According to HSE, an O vacancy near the interface of orthorhombic Hf0.5Zr0.5O2(100) on amorphous SiO2 (0.3 Å into the orthorhombic Hf0.5Zr0.5O2 from interface 2) (remark: one site in one model; shallow levels aren't counted; the defect moves or rebonds away from this site; a charge that is stable in HSE06 wasn't tried in r2SCAN) has a stable charge with the Fermi level at the VBM of orthorhombic Hf0.5Zr0.5O2 of 2 e and a stable charge with the Fermi level at the CBM of orthorhombic Hf0.5Zr0.5O2 of -2 e.